Simulation summary

formula, theory, remark, result
gas-phase DEA reaction TiClBr2 + e⁻ → TiBr2⁻ + Cl, PBE0-D3(BJ)//ωB97X-D3(BJ), not checked against measurements; a ground state's spin is unsure, thermodynamic threshold (T = 0 K) 2.92 eV
the reaction SiCl3N(CH3)2* → SiCl2N(CH3)2* + Cl* on Si-terminated tetragonal MoSi2(112), RPBE//rev-vdW-DF2, "the saddle is mainly another motion than the bond's breaking; the reactant is unbound in this method, so this means little", forward activation barrier from the adsorbed reactant 0.98 eV